First-principles data

diamond cubic Si, bismuth–vacancy pair, ground-state configuration in each charge state; DD-r2SCAN (remark: the spin is unsure); relaxation volume (charge +1, Fermi level at the valence band top): 2.7 Å³; relaxation volume (charge +1, Fermi level at the conduction band bottom): 0.0 Å³; slope of the formation energy with tensile biaxial strain in the (001) plane (charge +1, Fermi level at the valence band top, minimum over orientations): -27 meV/%; slope of the formation energy with tensile biaxial strain in the (001) plane (charge +1, Fermi level at the valence band top, maximum over orientations): -10 meV/%; slope of the formation energy with tensile strain under uniaxial stress along [110] (charge +1, Fermi level at the valence band top, minimum over orientations): -64 meV/%; slope of the formation energy with tensile strain under uniaxial stress along [110] (charge +1, Fermi level at the valence band top, maximum over orientations): 55 meV/%
3C-SiC (F-43m), interstitial vanadium (V, which isn't a vacancy), in the lowest form on its migration path; DFT-HSE06 (remark: a rival form or path lies close; not checked against measurements); relaxation volume (charge +2, Fermi level at the valence band top): 13.9 Å³; relaxation volume (charge +2, Fermi level at the conduction band bottom): 13.1 Å³
beta-Ga2O3, complex formed by gallium-site hafnium and gallium-site zinc, ground-state configuration in each charge state; DFT-r2SCAN (remark: not checked against measurements); relaxation volume (charge +1, Fermi level at the valence band top): 10.6 Å³; relaxation volume (charge +1, Fermi level at the conduction band bottom): 17.8 Å³
sapphire (Al2O3), complex formed by aluminum-site lanthanum and aluminum-site zinc, ground-state configuration in each charge state; DFT-HSE06 (remark: not checked against measurements); relaxation volume (charge 0): 22.2 Å³
zinc-blende GaAs, complex formed by gallium-site copper and gallium on the arsenic site, ground-state configuration in each charge state; DFT-HSE06 (remark: the spin is unsure); relaxation volume (charge 0): 3.9 Å³; slope of the formation energy with tensile biaxial strain in the (001) plane (charge 0, minimum over orientations): -42 meV/%; slope of the formation energy with tensile biaxial strain in the (001) plane (charge 0, maximum over orientations): -9 meV/%; slope of the formation energy with tensile strain under uniaxial stress along [110] (charge 0, minimum over orientations): -83 meV/%; slope of the formation energy with tensile strain under uniaxial stress along [110] (charge 0, maximum over orientations): 42 meV/%
sinoite (Si2N2O), silicon-site scandium, ground-state configuration in each charge state; DFT-HSE06 (remark: not checked against measurements); relaxation volume (charge -1, Fermi level at the valence band top): 14.8 Å³; relaxation volume (charge -1, Fermi level at the conduction band bottom): 5.5 Å³; slope of the formation energy with tensile biaxial strain in the (001) plane (charge -1, Fermi level at the valence band top): -248 meV/%; slope of the formation energy with tensile strain under uniaxial stress along [100] (charge -1, Fermi level at the valence band top): -139 meV/%
alpha-quartz SiO2 (P3221), Zr on Si's site next to interstitial F, in its lowest form at each charge; DFT-HSE06 (remark: not checked against measurements); relaxation volume (charge 0): 27.7 Å³
wurtzite AlN (P63mc), Ca on Al's site next to Hf on Al's site, in its lowest form at each charge; DFT-HSE06 (remark: not checked against measurements); relaxation volume (charge +1, Fermi level at the valence band top): 19.6 Å³; relaxation volume (charge +1, Fermi level at the conduction band bottom): 26.6 Å³; slope of the formation energy with tensile biaxial strain in the (001) plane (charge +1, Fermi level at the valence band top): -396 meV/%; slope of the formation energy with tensile strain under uniaxial stress along [100] (charge +1, Fermi level at the valence band top, minimum over orientations): -157 meV/%; slope of the formation energy with tensile strain under uniaxial stress along [100] (charge +1, Fermi level at the valence band top, maximum over orientations): -130 meV/%
hexagonal La2O3, complex formed by lanthanum-site germanium and oxygen-site nitrogen, ground-state configuration in each charge state; DFT-HSE06 (remark: an unsure charge correction; not checked against measurements); relaxation volume (charge +3, Fermi level at the valence band top): 6.9 Å³; relaxation volume (charge +3, Fermi level at the conduction band bottom): 9.4 Å³
alpha-quartz GeO2 (P3_121), complex formed by germanium-site aluminum and a hydrogen interstitial, ground-state configuration in each charge state; DFT-HSE06 (remark: not checked against measurements); relaxation volume (charge +1, Fermi level at the valence band top): 2.2 Å³; relaxation volume (charge +1, Fermi level at the conduction band bottom): 11.2 Å³
wurtzite GaN (P6_3mc), complex formed by gallium-site manganese and a nitrogen self-interstitial, ground-state configuration in each charge state; DFT-HSE06 (remark: not checked against measurements); relaxation volume (charge -1, Fermi level at the valence band top): 11.4 Å³; relaxation volume (charge -1, Fermi level at the conduction band bottom): 5.3 Å³; slope of the formation energy with tensile biaxial strain in the (001) plane (charge -1, Fermi level at the valence band top): -224 meV/%; slope of the formation energy with tensile strain under uniaxial stress along [100] (charge -1, Fermi level at the valence band top, minimum over orientations): -99 meV/%; slope of the formation energy with tensile strain under uniaxial stress along [100] (charge -1, Fermi level at the valence band top, maximum over orientations): -64 meV/%
Ge-I, complex formed by arsenic at a substitutional site and bismuth at a substitutional site, ground-state configuration in each charge state; DD-r2SCAN (remark: the pair may not be bound); relaxation volume (charge +2, Fermi level at the valence band top): 21.5 Å³; relaxation volume (charge +2, Fermi level at the conduction band bottom): 37.0 Å³; slope of the formation energy with tensile biaxial strain in the (001) plane (charge +2, Fermi level at the valence band top): -129 meV/%; slope of the formation energy with tensile strain under uniaxial stress along [110] (charge +2, Fermi level at the valence band top, minimum over orientations): -65 meV/%; slope of the formation energy with tensile strain under uniaxial stress along [110] (charge +2, Fermi level at the valence band top, maximum over orientations): -61 meV/%
α-Ti, manganese–vacancy pair, at the global minimum of its migration energy profile; DFT-r2SCAN (remark: a rival form or path lies close; the same calculation in PBEsol missed its lab check); relaxation volume: -7.7 Å³
CuAu-I ordered In0.5Ga0.5As, gallium-site iridium, ordered alloy, lowest-energy configuration for each charge state; DFT-r2SCAN (remark: the spin is unsure; not checked against measurements); relaxation volume (charge 0): -2.8 Å³; slope of the formation energy with tensile biaxial strain in the (001) plane (charge 0): -48 meV/%; slope of the formation energy with tensile strain under uniaxial stress along [100] of the tetragonal cell (charge 0): -23 meV/%
HfSiO4 (I41/amd), Al on Si's site next to N on O's site, in its lowest form at each charge; DFT-HSE06 (remark: not checked against measurements); relaxation volume (charge +3, Fermi level at the valence band top): 8.2 Å³; relaxation volume (charge +3, Fermi level at the conduction band bottom): 20.0 Å³
monoclinic HfO2, complex formed by hafnium-site yttrium and an oxygen-site vacancy, ground-state configuration in each charge state; DD-r2SCAN (remark: not checked against measurements); relaxation volume (charge -1, Fermi level at the valence band top): 5.2 Å³; relaxation volume (charge -1, Fermi level at the conduction band bottom): 4.0 Å³; slope of the formation energy with tensile biaxial strain in the (001) plane (charge -1, Fermi level at the valence band top): -107 meV/%; slope of the formation energy with tensile strain under uniaxial stress along [100] (charge -1, Fermi level at the valence band top): -63 meV/%
zinc-blende SiGe (F-43m), Fe on Si's site, an ordered alloy, in its lowest form at each charge; DFT-r2SCAN (remark: the spin is unsure; not checked against measurements); relaxation volume (charge 0): 1.9 Å³; slope of the formation energy with tensile biaxial strain in the (001) plane (charge 0): -13 meV/%; slope of the formation energy with tensile strain under uniaxial stress along [110] (charge 0, minimum over orientations): -6 meV/%; slope of the formation energy with tensile strain under uniaxial stress along [110] (charge 0, maximum over orientations): -6 meV/%
Ni2Al3 (P-3m1), S bound to the Al vacancy, minimum-energy Al position, S coordination: 5 Ni + 6 Al; DFT-r2SCAN (remark: rough, from a coarse k-mesh); relaxation volume: -1.3 Å³
MgO (Fm-3m), Ga on Mg's site next to a vacancy of Mg, in its lowest form at each charge; DFT-HSE06 (remark: not checked against measurements); relaxation volume (charge 0): -0.1 Å³
cubic Y2O3, complex formed by yttrium-site hafnium and yttrium-site silicon, ground-state configuration in each charge state; DFT-r2SCAN (remark: the pair may not be bound; not checked against measurements); relaxation volume (charge +2, Fermi level at the valence band top): -19.7 Å³; relaxation volume (charge +2, Fermi level at the conduction band bottom): -11.0 Å³; slope of the formation energy with tensile biaxial strain in the (001) plane (charge +2, Fermi level at the valence band top, minimum over orientations): 135 meV/%; slope of the formation energy with tensile biaxial strain in the (001) plane (charge +2, Fermi level at the valence band top, maximum over orientations): 207 meV/%; slope of the formation energy with tensile strain under uniaxial stress along [110] (charge +2, Fermi level at the valence band top, minimum over orientations): 23 meV/%; slope of the formation energy with tensile strain under uniaxial stress along [110] (charge +2, Fermi level at the valence band top, maximum over orientations): 100 meV/%
Pt (Fm-3m), P migration by the interstitial mechanism, at the highest saddle for diffusion in three dimensions, P next to 7 Pt; DFT-r2SCAN (remark: run without spin, though r2SCAN would give the crystal moments; rough, from a coarse k-mesh); relaxation volume: 22.7 Å³
Au (Fm-3m), Zn on Au's site next to a vacancy of Au, in the lowest form on its migration path; DFT-r2SCAN (remark: a rival form or path lies close; the same calculation in PBEsol missed its lab check); relaxation volume: -10.9 Å³
C (Fd-3m), complex formed by boron at a substitutional site and oxygen at a substitutional site, ground-state configuration in each charge state; DFT-r2SCAN; relaxation volume (charge +1, Fermi level at the valence band top): 3.0 Å³; relaxation volume (charge +1, Fermi level at the conduction band bottom): 3.8 Å³; slope of the formation energy with tensile biaxial strain in the (001) plane (charge +1, Fermi level at the valence band top): -151 meV/%; slope of the formation energy with tensile strain under uniaxial stress along [110] (charge +1, Fermi level at the valence band top, minimum over orientations): -86 meV/%; slope of the formation energy with tensile strain under uniaxial stress along [110] (charge +1, Fermi level at the valence band top, maximum over orientations): -62 meV/%
CaF2 (Fm-3m), chromium interstitial, at the global minimum of its migration energy profile; DFT-HSE06 (remark: not checked against measurements); relaxation volume (charge +3, Fermi level at the valence band top): 36.7 Å³; relaxation volume (charge +3, Fermi level at the conduction band bottom): 73.3 Å³
zinc-blende InP, complex formed by indium-site magnesium and phosphorus on the indium site, ground-state configuration in each charge state; DFT-HSE06; relaxation volume (charge -1, Fermi level at the valence band top): -14.8 Å³; relaxation volume (charge -1, Fermi level at the conduction band bottom): -29.0 Å³; slope of the formation energy with tensile biaxial strain in the (001) plane (charge -1, Fermi level at the valence band top, minimum over orientations): 55 meV/%; slope of the formation energy with tensile biaxial strain in the (001) plane (charge -1, Fermi level at the valence band top, maximum over orientations): 62 meV/%; slope of the formation energy with tensile strain under uniaxial stress along [110] (charge -1, Fermi level at the valence band top, minimum over orientations): -3 meV/%; slope of the formation energy with tensile strain under uniaxial stress along [110] (charge -1, Fermi level at the valence band top, maximum over orientations): 65 meV/%
rutile SnO2, tin-site platinum, ground-state configuration in each charge state; DD-r2SCAN (remark: not checked against measurements); relaxation volume (charge 0): -3.5 Å³; slope of the formation energy with tensile biaxial strain in the (001) plane (charge 0): 73 meV/%; slope of the formation energy with tensile strain under uniaxial stress along [100] (charge 0): 15 meV/%
Ti2AlC (P6_3/mmc), P bound to the Al vacancy, 6 Ti and 6 Al around the phosphorus atom; DFT-r2SCAN (remark: rough, from a coarse k-mesh); relaxation volume: -7.5 Å³
zinc-blende ZnSe (F-43m), vacancy of Zn, in its lowest form at each charge; DFT-r2SCAN (remark: not checked against measurements); relaxation volume (charge -2, Fermi level at the valence band top): -12.8 Å³; relaxation volume (charge -2, Fermi level at the conduction band bottom): -33.8 Å³; slope of the formation energy with tensile biaxial strain in the (001) plane (charge -2, Fermi level at the valence band top): 43 meV/%; slope of the formation energy with tensile strain under uniaxial stress along [110] (charge -2, Fermi level at the valence band top): 22 meV/%
wurtzite ZnO, complex formed by zinc-site copper and zinc-site indium, ground-state configuration in each charge state; DD-r2SCAN (remark: not checked against measurements); relaxation volume (charge 0): 7.7 Å³; slope of the formation energy with tensile biaxial strain in the (001) plane (charge 0): -130 meV/%; slope of the formation energy with tensile strain under uniaxial stress along [100] (charge 0, minimum over orientations): -48 meV/%; slope of the formation energy with tensile strain under uniaxial stress along [100] (charge 0, maximum over orientations): -30 meV/%
cubic Sc2O3 (Ia-3), Al on Sc's site next to F on O's site, in its lowest form at each charge; DFT-r2SCAN (remark: not checked against measurements); relaxation volume (charge -1, Fermi level at the valence band top): -2.9 Å³; relaxation volume (charge -1, Fermi level at the conduction band bottom): -4.2 Å³; slope of the formation energy with tensile biaxial strain in the (001) plane (charge -1, Fermi level at the valence band top, minimum over orientations): 17 meV/%; slope of the formation energy with tensile biaxial strain in the (001) plane (charge -1, Fermi level at the valence band top, maximum over orientations): 50 meV/%; slope of the formation energy with tensile strain under uniaxial stress along [110] (charge -1, Fermi level at the valence band top, minimum over orientations): -11 meV/%; slope of the formation energy with tensile strain under uniaxial stress along [110] (charge -1, Fermi level at the valence band top, maximum over orientations): 44 meV/%
MoN (Pnma), Br bound to the Mo vacancy, Br with 5 Mo and 6 N neighbors, host N shifted to off-lattice positions; DFT-r2SCAN (remark: rough, from a coarse k-mesh); relaxation volume: 14.9 Å³
Nb (Im-3m), iron at a substitutional site; RPBE (remark: the same calculation in PBEsol missed its lab check); relaxation volume: -7.9 Å³; slope of the formation energy with tensile biaxial strain in the (110) plane: 42 meV/%; slope of the formation energy with tensile strain under uniaxial stress along [100]: 24 meV/%